Simulation summary

A neutral interstitial H atom (H_i) in r-BN (B-rich environment, 50 atoms per supercell) was studied in r2SCAN+rVV10, where its formation enthalpy equals 3.42 eV. Within hybrid DFT (HSE06), a neutral Ti-on-Mo antisite defect (Ti_Mo) (next to 6 Mo and 2 Ti) in Mo8Ti (I4/mmm) (Ti-rich environment, 27 atoms per supercell) (remark: doubtful: it includes the strain energy of another functional's geometry) is found to have a formation enthalpy of -0.21 eV. Se on the P site (Se_P) in Cu2PS4 (I-42m) (on 1 of 8 sublattice sites) was studied in DFT (r2SCAN), where its D(E) averaged from about 0.4 eV below to about 0.4 eV above E_F equals 0.682 states/eV per atom. Sb on the P site (Sb_P) in InNi5P (P4/mmm) (on 1 of 4 sublattice sites) was studied in DFT-PBEsol (remark: doubtful: the average over energy may be far from the value at the Fermi level itself, and can even change the other way), where its D(E) averaged from about 0.4 eV below to about 0.4 eV above E_F equals 0.458 states/eV per atom. Sr3V2O8 (C2) was studied in r2SCAN-L (remark: doubtful), where its hole effective mass m_h* harmonically averaged over directions equals 2.231 m₀. Y on the vanadium site (Y_V) in Rh3V (Pm-3m) (on 1 of 8 sublattice sites) was studied in DFT (r2SCAN), where its D(E) averaged from about 0.4 eV below to about 0.4 eV above E_F equals 0.695 states/eV per atom. Within hybrid DFT (HSE06), HgCdMg3SeTe4 (Cm) is found to have an enthalpy of formation of -0.83 eV atom⁻¹. Within DFT-PBEsol, InMn2Rh3 (P4/mmm) is found to have a magnetic moment per atom of 1.37 Bohr magnetons per atom. PdBaGe (P213) was studied in MACE-MPA-0 (machine-learned potential), where its mean atomic volume equals 27.1 Å^3/atom. P on the O site (P_O) (next to 2 Ca and 4 Sr) in CaSrO2 (P4/mmm) (on 1 of 16 sublattice sites) was studied in DFT (r2SCAN), where its net μ_spin per cell equals 1 Bohr magnetons. FeMn3 (I4/mmm) was studied in PBEsol+DMFT, where its largest paramagnetic-state d-shell local moment at long times equals 0.695 Bohr magnetons, its largest unscreened (instantaneous) d-shell local moment equals 2.157 Bohr magnetons and its mass enhancement m*/m equals 1.862. Within hybrid DFT (HSE06), Cu on the Zn site (Cu_Zn) (next to 2 Zn) in GaZn3Sr3 (P-1) (on 1 of 12 sublattice sites) (remark: doubtful: it includes the strain energy of another functional's geometry) is found to have a ΔE_sub of 0.26 eV. The (11-20) face of AlZnAsSe (R3m) (film thickness 6.0 Å) was studied in DFT (r2SCAN), where its surface energy γ equals 0.68 J/m2. The (11-20) face of In2ScN3 (P3m1) (film thickness 3.5 Å) was studied in AM05, where its calculated direct gap E_g,dir equals 1.611 eV. BiNa2Cs (P-3m1) was studied in sX-LDA (remark: doubtful: the gap is so narrow that the bands may be crossed or inverted), where its calculated band-gap energy equals 0.04 eV. The (001) surface of NbWMo2C2 (P21) (6.1 Å film) was studied in r2SCAN+D3(BJ), where its D(E) averaged from about 0.2 eV below to about 0.2 eV above E_F equals 0.694 states/eV per atom.